First-principles data

## monoclinic K2Se5Sn2 (space group #15), biaxial ε∥ = +1%, (010) plane
PBEsol results
maximum distance from K to its first-shell neighbors: 4.191 angstrom
strain perpendicular to the (010) plane: -1.239 %

## trigonal O2Sn (space group #154)
LDA+U results
conduction-band effective mass: 0.31 m_0
expt.: O2Sn (P42/mnm): electron mass 0.3 m_e (density-of-states)

## body-centered cubic Au
PBEsol results
DOS within ~0.2 eV of EF: 0.281 states/eV per atom
mean carrier speed at the Fermi energy: 14.07 10⁵ m/s
ΔE vs. FCC: 19.37 meV/atom

## tetragonal Fe5Ni2Pt3 (space group #123)
EAM (force field) results
bulk elastic modulus: 180 GPa

## OsMnO4 (space group Cmmm)
rSCAN results
remark: doubtful
DOS within ~0.2 eV of EF: 0.371 states/eV per atom
spin polarization ratio near the Fermi energy: 11.26 %
largest single-site spin moment (m_max): 2.837 Bohr magnetons

## Br4CoNi, sheet
LDA+U results
net magnetic moment μ: 0.83 Bohr magnetons per atom

## orthorhombic ordered Sn0.5Si0.5O2 (space group #65), ε_biax = +1.6% in the (100) plane, all other strains zero
LDA results
remark: without LO-TO splitting
ω_max(Γ): 809 cm-1

## cubic CoSe2 (space group #205)
PBEsol results
DOS within ~0.4 eV of EF: 0.721 states/eV per atom

## CdZnNbVO7 (space group P1), -3% biaxial strain in the (001) plane, other dimensions held
r²SCAN+rVV10 results
conduction-band effective mass: 2.05 m_0

## hexagonal SZn (space group #186), biaxial ε∥ = +4.5%, (0001) plane
PBEsol results
calculated energy band gap: 1.60 eV
expt.: unstrained SZn (phase not stated): band gap 3.67 eV (bulk)

## hexagonal Cl3CoCs (space group #194), spin polarization neglected
r²SCAN+rVV10 results
DOS within ~0.2 eV of EF: 1.168 states/eV per atom

## hexagonal S2Se2SnV (space group #187), under 6 GPa
PBE+D3(BJ) results
net magnetic moment μ: 0.10 Bohr magnetons per atom